DFT results

PCl3/Cu(111), clean surface, coverage 1.14 per nm², intact by vdW-DF2 (remark: at best metastable, as a reacted form is lower in r2SCAN+rVV10) => shortest bond from adsorbate P to surface Cu 2.44 Å
gaseous Si(NMe2)3(OEt), name: tris(dimethylamino)(ethoxy)silane by r2SCAN-D4//ωB97X-D3(BJ) (remark: not checked against measurements) => vertical ionization energy 7.06 eV, adiabatic ionization energy 6.73 eV
gaseous Ta(NH2)2, name: diamidotantalum by B2GP-PLYP-D3(BJ)//ωB97X-D3(BJ) => electronic energy of the quartet relative to the doublet 0.32 eV
amorphous Al2O3 with 7.2×10¹⁴ OH/cm², reaction O-[C4H12NSi]* + WCl5 → O-WCl4* + [C4H12NSi]Cl at a full inhibitor layer of bis(dimethylamino)dimethylsilane (bound by SiMe2(NMe2)2 + H* → SiC4H12N* + C2H7N; 1.8 per nm²), 1.11 nm² cell, gas at 10 Pa by transition-state theory on optB88-vdW//r2SCAN+rVV10 (remark: not checked against measurements; from a constrained structure, not a true saddle; one patch of a glass that a learned potential made; the slab has a lower form; the true top may be higher; with estimated vibrations) => log10 of the net rate per site in s⁻¹, ignoring competing reactions (250 °C) 3.1, log10 of the net rate per site in s⁻¹, ignoring competing reactions (400 °C) 2.2, log10 of the net rate per site in s⁻¹, ignoring competing reactions (550 °C) 1.6